Computed values

DFT (r2SCAN) gives GdGa (Cmcm) a formation enthalpy of -0.7 eV atom⁻¹.